Calculations on an O atom (bonded to 2 In and 1 Zn; 2.72 Å from the defect) at interstitial H (charge -1; as H on metal; nearest metals Zn at 1.6 Å, In at 1.9 Å, In at 2.9 Å, Zn at 3.1 Å and In at 3.5 Å) in amorphous In-Zn oxide (In:Zn = 5:1) with LAK on r2SCAN geometries (remark: such values missed their lab check; a learned potential made the glass; usually not the lowest form at this charge) yield a quadrupole coupling C_Q of ¹⁷O of 4.78 MHz. Calculations on the first transition state in the aqueous cleavage of the Si-O bond of SiF2-O in the ring SiF2O(SiH2O)2 (a cluster model of strained SiO2) by HF (3 further explicit waters, etchant at 1 mol/L, associative path; at this point: Si-F forms and 2 H transfers) with ωB97M-V/SMD//B3LYP-D4 yield a Si-O Wiberg bond order (bond to the leaving group) of 0.71, an intrinsic atomic orbital charge on the central Si of 2.02 e, an intrinsic atomic orbital charge on the leaving O of -1.01 e and a Si-F Wiberg bond order (forming bond) of 0.17. With HSE06, we obtain for the Mg<sub>Ti</sub>–N<sub>O</sub> pair in anatase titania (space group I4<sub>1</sub>/amd, No. 141) (in its lowest form at each charge) (remark: the supercell may bias an open shell's anisotropy; not checked against measurements) a lowest principal value of the elastic dipole (positive if it expands the crystal) (charge 0) of 12.2 eV, a middle principal value of the elastic dipole (positive if it expands the crystal) (charge 0) of 14.0 eV and a highest principal value of the elastic dipole (positive if it expands the crystal) (charge 0) of 23.2 eV. Calculations on the reaction Ru(dmbd)(CO)3 → Ru(dmbd)(CO)2* + CO* (Ru(dmbd)(CO)3 = tricarbonyl(2,3-dimethylbutadiene)ruthenium) at a full inhibitor layer of acetic acid (bound by AcOH → C2H3O2* + ½ H2; 7.6 per nm²) on bare Ru(0001) (1.57 nm² cell, gas at 10 Pa) with transition-state theory on r2SCAN+rVV10 (remark: not checked against measurements; a surface atom is drawn up, over an unknown barrier; from a constrained structure, not a true saddle; other bonds change too; the inhibitors move aside, over an unknown barrier; the top may be a constrained point on the way into the layer; with estimated vibrations) yield a log10 of the prefactor of the reaction from the adsorbed state in s⁻¹ (250 °C) of 11.7 and a log10 of the rate constant of the reaction from the adsorbed state in s⁻¹ (250 °C) of -41.1. With r2SCAN + Landauer transport, we obtain for the (323) twin boundary in θ-CuAl2 (remark: this method missed its lab check on pure metals' clean boundaries; may include another fault beside the boundary) a specific resistance of 1.15 fΩ m², a mean electron reflection probability of 52.7 % and a Landauer conductance per area of 0.4591 ×10¹⁵ S/m². With r²SCAN, we obtain for a Ga atom (bonded to 4 O; 3.10 Å from the defect) at interstitial H (charge -1; as a hydroxyl; nearest metals Ga at 2.4 Å, In at 2.8 Å, In at 2.9 Å, In at 3.1 Å and Ga at 3.1 Å) in amorphous In-Ga-Zn oxide (In:Ga:Zn = 3:2:1) (remark: such values missed their lab check; a learned potential made the glass; metals trap two of the electrons, and in HSE06 such forms are almost never as stable as charge +1; includes a lasting rearrangement of the glass) a quadrupole coupling C_Q of ⁷¹Ga of 24.4 MHz and a field-gradient asymmetry η of 0.47. With r²SCAN, we obtain for F at the Σ5 (310)[001] symmetric tilt grain boundary in bcc Mo (most stable interstitial site, one solute atom per 0.78 nm²) (remark: this method missed its lab check) a segregation energy from a substitutional site in bulk Mo (negative if bound) of -2.37 eV. With r2SCAN+rVV10, we obtain for a Ga dangling bond (backed by two As and one O) near the interface of Al2O3 on cation-terminated In0.5Ga0.5As(001) (0.5 Å into the In0.5Ga0.5As from interface 2, the lower cation-terminated (001) face of In0.5Ga0.5As against Al2O3, total charge 0, reaction: Ga-H + H2O → Ga-OH + H2) (remark: one path at one site in one model; an end point may not be fully relaxed; the path dips below its end; the products have a lower arrangement; not checked against measurements) an energy of the final state relative to the neutral passivated site alone and H2O in the gas of -0.42 eV. Calculations on single Ir atom on free-standing monolayer 1H-MoS<sub>2</sub> with a V_MoS3 vacancy complex (one Mo and three neighbouring S, cut from the upper face) (where it lands from above) with r2SCAN+rVV10 yield a Bader charge of Ir of -0.13 e, a Hirshfeld moment of Ir of 0.09 μB, a net spin moment of 1 μB, a shortest Ir-S distance of 2.27 Å and a shortest Ir-Mo distance of 2.83 Å. With HSE06 ΔSCF on r2SCAN+rVV10 geometries, we obtain for a C atom (bonded to 3 H and Si; one of 3 alike) of intact adsorbed SiMe3(NMe2) on Si(100)-(2×1), with one F on each dimer atom (coverage 0.85 per nm²) (remark: its lab check passed, but had no case like this) a core-level C 1s binding energy (from the vacuum level of the adsorbate-free surface, calibrated to one measured line) of 290.41 eV. Calculations on a three-coordinated Si dangling-bond site (all three neighbours O) near the interface of SiO<sub>2</sub> on a Si(001) substrate, interface model 3 (3.6 Å into the amorphous SiO2 from interface 2, total charge 0, reaction: Si• + NH3 → Si-NH2 + H) with HISS + transition-state theory with a kT/h prefactor (remark: one path at one site in one model; the bonds that change differ from those named; the products have a lower arrangement; not checked against measurements) yield a log10 of the zero-point-corrected reverse rate per second (at 125 °C) of 5.6 and a log10 of the zero-point-corrected reverse rate per second (at 400 °C) of 8.8. With PBE0-D3(BJ)/SMD//B3LYP-D4 with no outer waters, we obtain for the aqueous conversion of [In(H2O)6]³⁺ (octahedral, singlet) to [In(H2O)7]³⁺ (capped trigonal prismatic, singlet) (balanced by liquid water) (remark: not checked against measurements) a standard Gibbs energy change at 25 °C of 21.7 kJ/mol. With optB88-vdW//rev-vdW-DF2, we obtain for an atomic N adlayer on Si-terminated C49-TiSi<sub>2</sub>(021) (a < c < b) (1.36 nm² cell) (remark: not checked against measurements; the surface itself rearranges; at best metastable in rev-vdW-DF2; may be far too high, as forms that rebuild the surface were set aside) a mean formation energy per adsorbate (16.2 per nm², against N2(g)) of -1.00 eV. Calculations on Mo(CH3NCH2)(N(CH3)2) adsorbed on Si-terminated hexagonal MoSi2(10-11) with rev-vdW-DF2 (remark: this method missed its lab check) yield a formation energy (against Mo(s), CH4(g), NH3(g) and H2(g)) of 2.90 eV. Calculations on P<sub>O</sub> in α-quartz silicon dioxide (net spin 1 μB at charge 0 and 0 μB at charge -1) with HSE06 (remark: such energies were too low in their lab check) yield a vertical emission energy if radiative (electron capture at charge 0) of 1.91 eV, a vertical photoionization energy (electron release from charge -1) of 3.91 eV, a vertical emission energy if radiative (hole capture at charge -1) of 3.91 eV and a vertical photoionization energy (hole release from charge 0) of 5.92 eV. Calculations on the V<sub>Hf</sub>–V<sub>O</sub> pair in ferroelectric orthorhombic hafnium dioxide (charge -3, spin 1/2, on the O site with 3 Hf at a mean 2.10 Å, about C1 symmetry, nucleus: Hf with 6 O at 2.02 to 2.24 Å, with the most spin) with HSE06 (remark: the electron may be partly the host's own) yield a net spin on the atom (in its Voronoi cell) of 0.328 electrons, a net s spin on the atom (in its PAW sphere) of 0.007 electrons, a net p spin on the atom (in its PAW sphere) of 0.007 electrons and a net d spin on the atom (in its PAW sphere) of 0.161 electrons. Calculations on Si<sub>Hf</sub> in hafnon (hafnium orthosilicate) (charge -2, C1 symmetry) with r²SCAN yield a mean distance from Si to 2 O neighbours (for the defect's Si) of 1.883 Å and a net spin moment of 0 μB. With transition-state theory on rev-vdW-DF2//r2SCAN+rVV10, we obtain for the reaction N-H* + HfCl4 → N-HfCl3* + HCl at a full inhibitor layer of pivalic acid (bound by tBuCOOH + NH2* → C5H9O2* + NH3; 3.4 per nm²) on amorphous Si3N4 with 4.3 NH2 and 4.3 NH per nm² (1.16 nm² cell, gas at 10 Pa) (remark: not checked against measurements; from a constrained structure, not a true saddle; its edge-sharing tetrahedra may be unusually reactive; one patch of a glass that a learned potential made; the final products' energy is unknown; the slab has a lower form; with estimated vibrations) a log10 of the net rate per site in s⁻¹, ignoring competing reactions (150 °C) of -43.1, a log10 of the net rate per site in s⁻¹, ignoring competing reactions (250 °C) of -35.2 and a log10 of the net rate per site in s⁻¹, ignoring competing reactions (350 °C) of -29.8. Calculations on the reaction 1/2 [ScBr3]2(g) + 3 [AlI3]2(g) + 6 H2(g) → Al3Sc(s) + 3 AlBrI2(g) + 12 HI(g) with optB88-vdW//rev-vdW-DF2 (remark: this method missed its lab check, putting depositions too far uphill) yield an electronic reaction energy of 15.30 eV, a reaction free energy with each gas at 1 bar (200 °C) of 10.73 eV, a reaction free energy with each gas at 1 bar (300 °C) of 9.89 eV and a reaction free energy with each gas at 1 bar (400 °C) of 9.07 eV. Calculations on interstitial chlorine in amorphous indium gallium zinc oxide (In:Ga:Zn = 4:2:3) (charge -1, as a chloride ion, with Cl bonded to Zn at 2.62 Å, In at 2.67 Å, Zn at 2.76 Å, In at 2.81 Å, In at 2.97 Å) with r²SCAN (remark: a learned potential made the glass) yield a highest harmonic wavenumber of the defect's atoms, with the host held of 261 cm-1 and a Bader charge of that Cl of -0.70 e. Calculations on an O atom (neighbours Ga at 1.85 Å (which has 4 O), Ga at 1.87 Å (3 O), Zn at 1.99 Å (4 O); 2.69 Å from the defect) at an O vacancy (charge +1; the missing O was bonded to 1 In, 1 Ga and 2 Zn; nearest metals Ga at 1.8 Å, In at 2.1 Å, Zn at 2.3 Å, Zn at 2.5 Å and In at 3.6 Å) in a-InGaZnO<sub>4</sub> (cooling rate 270 K/ps) with r²SCAN (remark: not checked against measurements; a learned potential made the glass; this form is never the stable one in HSE06) yield an isotropic ¹⁷O hyperfine coupling of -42.6 MHz, a principal ¹⁷O hyperfine value (smallest in size) of -34.5 MHz, a principal ¹⁷O hyperfine value (middle in size) of -34.7 MHz and a principal ¹⁷O hyperfine value (largest in size) of -58.7 MHz. Calculations on thorium at the coincidence-lattice interface between the (111) face of Ir and the (001) face of TiN (one solute atom per 1.02 nm², matched at 16:11 surface cells, rotated by 4.3°, TiN strained by 3.6% and 0.3%) with PBEsol (remark: not checked against measurements; an idealized interface, with no sites tried inside the TiN) yield a segregation energy from a substitutional site in bulk Ir (negative if bound) (most stable site) of -1.99 eV. Calculations on Ga-site Al near the a-Al<sub>2</sub>O<sub>3</sub>/a-InGa<sub>3</sub>Zn<sub>2</sub>O<sub>8</sub> interface (0.3 Å into the amorphous InGa3Zn2O8 from interface 1) with HSE06 (remark: one site in one model; shallow levels aren't counted) yield a stable charge across the gap of amorphous InGa3Zn2O8 of 0.00 e. With r²SCAN, we obtain for monoclinic (P21/c) ZrO2 with Ba on 6.25% of the cation sites and Mo on 6.25% of the cation sites (stress-free, one quasi-random Zr28Ba2Mo2O64 cell) (remark: not checked against measurements; the monoclinic phase is strongly distorted) a mean optical permittivity of 4.92. With PBEsol, we obtain for vacancy-compensated Ca-doped ZrO<sub>2</sub> (monoclinic, P21/c) with 9.38% Ca on cation sites and 4.69% vacancies on O sites (stress-free, one quasi-random Zr29Ca3O61 cell) (remark: not checked against measurements) a mean optical permittivity of 5.05. With rev-vdW-DF2, we obtain for W_Ni in NiSi<sub>2</sub>(111) (Si-terminated, site depth 3.8 Å) a height of W above the clean surface's top atoms of -3.76 Å, a displacement of W from the lattice site of 0.05 Å, a distance from W to the nearest Si of 2.45 Å, a Bader charge of W of -0.35 e and a largest displacement of a host atom of 0.23 Å. Calculations on a short-circuited WN(0001)/ZrO<sub>2</sub>(111)/WN(0001) capacitor with a polar Pca2_1 film and W-terminated electrodes (6 cation planes thick, NiAs-type WN strained to fit the film, abrupt single-domain model, polarization counted from cubic fluorite, planes counted from the interface that the polarization points away from) with r2SCAN+rVV10 (remark: not checked against measurements) yield a density of states at the Fermi level in cation plane 1 of 0.039 per eV per cation, a density of states at the Fermi level in cation plane 2 of 0.0020 per eV per cation, a density of states at the Fermi level in cation plane 3 of 0.00013 per eV per cation, a density of states at the Fermi level in cation plane 4 of 0.00037 per eV per cation, a density of states at the Fermi level in cation plane 5 of 0.0057 per eV per cation and a density of states at the Fermi level in cation plane 6 of 0.13 per eV per cation. Calculations on an Zn atom inserted into amorphous Ta<sub>2</sub>O<sub>5</sub> (Fermi level at mid-gap) with DD-PBE0 on r2SCAN geometries (remark: not checked against measurements; a learned potential made the glass) yield a most stable charge state of 2 e. Calculations on Si-doped monoclinic HfO<sub>2</sub> (P21/c) with 6.25% of cation sites substituted (clamped to the polar phase's (001) plane at +3% biaxial strain, in its own lowest orientation, one quasi-random Hf30Si2O64 cell) with r2SCAN+rVV10 yield an effective coordination number of Si of 4.4, a mean bond length of Si of 1.724 Å, an effective coordination number of Hf of 6.4, a mean bond length of Hf of 2.121 Å, an effective coordination number of O of 3.0 and a mean bond length of O of 2.077 Å. With ωB97M-V//ωB97X-D3(BJ), we obtain for gaseous TaCl4(OPh) (name: tetrachloro(phenoxo)tantalum) a change in the cation's energy on relaxing from the neutral's geometry of -0.60 eV and a change in the anion's energy on relaxing from the neutral's geometry of -0.70 eV. With PBE0-D3(BJ)//ωB97X-D3(BJ), we obtain for the gas-phase ion-pair formation e⁻ + TaCl → Ta⁺ + Cl⁻ + e⁻ (remark: not checked against measurements; includes a large, rough spin-orbit shift; a ground state's spin is unsure; an atom's spin-orbit lowering may be too small) a thermochemical threshold energy at 0 K of 8.21 eV. Calculations on one Mo adatom on surface-alloyed Cu(100) (top-layer atomic ratio Mo:Cu = 1:3) with RPBE (remark: not checked against measurements; the added element's arrangement is assumed) yield a barrier for exchange with a surface atom of 0.232 eV.